DFT results

Q: What does DFT (PBEsol) give for Al2 Co1 Fe3 In2 [P4mm] (2 + 2 superlattice)?
A: The ΔE_f is -0.08 eV/atom.

Q: What does r2SCAN meta-GGA give for Au1 Cd1 Pd4 W2 [R3̄m] (2 + 2 superlattice)?
A: The ΔE_f is -0.01 eV/atom.

Q: What does MACE-MPA-0 (machine-learned potential) give for C1 In2 N1 Sc6 [P4/mmm] (1 + 1 superlattice)?
A: The cell volume per atom is 18.3 A^3/atom.

Q: What does DFT-LDA give for Hf1 Mo1 N2 V2 [Imm2]?
A: The electronic DOS in a window of about ±0.4 eV centered on the Fermi energy is 0.653 states/eV per atom.